Calculated properties

## orthorhombic HfGe2SiO8 [Cmmm]
GLLB-SC results
harmonic average of the effective mass of holes over crystal directions: 2.069 m_e

## trigonal TiSn2S3Se3 [P3m1], +2.4% biaxial strain in the (0001) plane, other dimensions held
r²SCAN+rVV10 results
harmonic average of the effective mass of holes over crystal directions: 0.811 m_e

## zinc-blende CdTe [F-43m], +1.2% uniaxial strain along [110]
revPBE results
harmonic average of the effective mass of holes over crystal directions: 0.167 m_e
expt.: unstrained CdTe (F-43m): hole mass 0.72 m_e

## W4S7Te [Cm], +0.8% uniaxial strain along [100]
vdW-DF2 results
harmonic average of the effective mass of holes over crystal directions: 0.743 m_e

## tetragonal AlPO4 [I-4], -2.25% biaxial strain in the (001) plane, other dimensions held
optB88-vdW results
remark: doubtful
harmonic average of the effective mass of holes over crystal directions: 6.617 m_e

## Li2TaNbO6 [R3]
DFT (PBE) results
harmonic average of the effective mass of holes over crystal directions: 1.953 m_e

## Ga4PAs3 [Amm2], -1.5% biaxial strain in the (001) plane
r²SCAN+rVV10 results
harmonic average of the effective mass of holes over crystal directions: 0.159 m_e
total energy per atom referenced to zero strain: 4.193 meV per atom
mean in-plane stress σ_∥ (positive = tensile): -2.090 GPa

## monoclinic ordered Ge0.25Si0.75 [P2/m], -0.5% uniaxial strain along [100]
GLLB-SC results
harmonic average of the effective mass of holes over crystal directions: 0.225 m_e

## cinnabar (HgS) [P3221], -0.75% biaxial strain in the (10-10) plane
PBEsol+D3(BJ) results
remark: doubtful
harmonic average of the effective mass of holes over crystal directions: 0.477 m_e

## Li5Cl4Br [I4/mmm], at 12 GPa
PW91 results
harmonic average of the effective mass of holes over crystal directions: 0.794 m_e

## rhombohedral AlGa3P3N [R3m]
r2SCAN meta-GGA results
harmonic average of the effective mass of holes over crystal directions: 0.267 m_e

## orthorhombic TaVO5 [Pnma], -3.6% biaxial strain in the (001) plane
r2SCAN meta-GGA results
remark: doubtful
harmonic average of the effective mass of holes over crystal directions: 1.864 m_e
total energy per atom referenced to zero strain: 24.01 meV per atom

## trigonal ordered GaTe0.25Se0.25S0.5 [P3m1]
PBE+D3(BJ) results
harmonic average of the effective mass of holes over crystal directions: 0.243 m_e

## beta-LiAlH4, +2% uniaxial strain along [001]
DFT (PBE) results
harmonic average of the effective mass of holes over crystal directions: 4.611 m_e

## tetragonal ordered Ba0.5Sr0.5ZrO3 [P4/mmm], -0.75% biaxial strain in the (001) plane
DFT (PBE) results
harmonic average of the effective mass of holes over crystal directions: 1.219 m_e

## rhombohedral GaSc3O6 [R3], -2% biaxial strain in the (0001) plane
r²SCAN+rVV10 results
harmonic average of the effective mass of holes over crystal directions: 2.345 m_e

## demicheleite-(Cl) (BiSCl) [Pnma], at 1.5 GPa
r²SCAN+D3(BJ) results
harmonic average of the effective mass of holes over crystal directions: 0.666 m_e

## tetragonal ordered PbHf0.5Ti0.5O3 [P4mm], +1.5% biaxial strain in the (100) plane, other dimensions held
AM05 results
harmonic average of the effective mass of holes over crystal directions: 0.585 m_e

## rhombohedral SrMgOS [R3m], at 4 GPa
DFT (PBE) results
harmonic average of the effective mass of holes over crystal directions: 0.635 m_e

## cubic WO3 [Pm-3m], -3% uniaxial strain along [110]
DFT (PBEsol) results
remark: doubtful
harmonic average of the effective mass of holes over crystal directions: 1.683 m_e

## MgAg2SiS4 [Aem2]
optB88-vdW results
remark: doubtful
harmonic average of the effective mass of holes over crystal directions: 0.760 m_e

## Sc2AlGaN4 [Cm]
r²SCAN+D3(BJ)-ATM results
harmonic average of the effective mass of holes over crystal directions: 0.454 m_e

## trigonal LaScAl2O6 [P-3m1]
DFT (PBE) results
harmonic average of the effective mass of holes over crystal directions: 1.742 m_e

## NbReMo2Se8 [Imm2]
r2SCAN meta-GGA results
harmonic average of the effective mass of holes over crystal directions: 0.863 m_e